Computed values

Crystal	Space group	Case	Theory	Remark	Result
amorphous In-Ga-Zn oxide (In:Ga:Zn = 4:2:3)	-	O atom (bonded to 2 In and 1 Ga at 1.81 to 2.25 Å), defect-free, quenched sample 4	r2SCAN meta-GGA	such values missed their lab check; a learned potential made the glass	quadrupole coupling C_Q of ¹⁷O 3.84 MHz; field-gradient asymmetry η 0.70
diamond cubic Si	-	Sn_Si-C_i, charge +1, spin 1/2, about Cs symmetry, nucleus: Si with 1 C at 1.82 Å and 3 Si at 2.34 to 2.40 Å, 1.82 Å from the atom with the most spin	HSE06 hybrid DFT	sensitive to the k-mesh; rough, as it's sensitive to the k-mesh; the isotropic part lacks core polarization	principal ²⁹Si hyperfine value (smallest in size) 27.5 MHz; principal ²⁹Si hyperfine value (middle in size) 29.7 MHz; principal ²⁹Si hyperfine value (largest in size) 31.8 MHz
amorphous InGaZnO_x (In/Ga/Zn molar ratio 1/3/2)	-	O atom (bonded to 1 In, 1 Ga and 1 Zn; 3.09 Å from the defect) at an O vacancy holding two H (charge +2; as one H on metal and a hydroxyl; the missing O was bonded to 2 In and 1 Ga; nearest metals Ga at 1.9 Å, In at 2.1 Å, In at 2.2 Å, Ga at 3.2 Å and Ga at 3.2 Å)	r2SCAN meta-GGA	such values missed their lab check; a learned potential made the glass	quadrupole coupling C_Q of ¹⁷O 4.58 MHz; field-gradient asymmetry η 0.65
S2O3²⁻(aq)	-	singlet; ligand, in any protonation state: thiosulfate	ωB97M-V/SMD//B3LYP-D4 with no outer waters	-	HOMO energy -7.742 eV; LUMO energy (may be a diffuse state) 0.965 eV; continuum solvation energy -891.0 kJ/mol; dipole moment (about the center of mass) 1.03 D
alpha-Al2O3	R-3c	Sb_Al defect, total magnetic moment 0 μB for q = +2 and 1 μB for q = +1	r2SCAN meta-GGA	one charge is never the lowest (negative U); such values missed their lab check	relaxation energy (charge +2, from the geometry of charge +1) 1.78 eV; Huang Rhys factor (charge +2, from the geometry of charge +1) 32; effective phonon energy (charge +2, along the +2/+1 configuration coordinate) 49 meV; relaxation energy (charge +1, from the geometry of charge +2) 1.93 eV; Huang Rhys factor (charge +1, from the geometry of charge +2) 35; effective phonon energy (charge +1, along the +2/+1 configuration coordinate) 49 meV
4H-SiC	-	Ti_i defect, 4H polytype, charge +3, spin 1/2, about Cs symmetry, nucleus: C with 4 Si at 1.77 to 1.90 Å, 3.96 Å from the atom with the most spin	r²SCAN on HSE06 geometries	a mean over unlike nuclei or directions	net spin on the atom (in its Voronoi cell) 0.005 electrons
N-doped Pca2₁ Hf0.5Zr0.5O2 with N substituting on 6.25% of the anion sublattice and compensating O vacancies on 3.12% of O sites	-	zero external stress, single Hf16Zr16O58N4 SQS cell, lowest-lying free (unconstrained) switching path found, 32-f.u. cell	HSE06 on r²SCAN+rVV10 geometries	-	calculated band gap (at the transition state) 4.2 eV
amorphous Ta2O5 with 4.7 OH per nm²	-	reaction [C5H13O2Si]* + Ru(tmm)(CO)3 → [C5H13O2Si]Ru(tmm)(CO)2* + CO (Ru(tmm)(CO)3 = tricarbonyl(trimethylenemethane)ruthenium) at a full inhibitor layer of trimethoxy(propyl)silane (bound by Si(nPr)(OMe)3 + H* → SiC5H13O2* + CH4O; 1.6 per nm²), 1.27 nm² cell	r²SCAN+rVV10	not checked against measurements; an unconfirmed saddle; one patch of a glass that a learned potential made; the slab has a lower form	transition-state energy (relative to the separated reactants) 1.21 eV; activation barrier (from the adsorbed state) 1.91 eV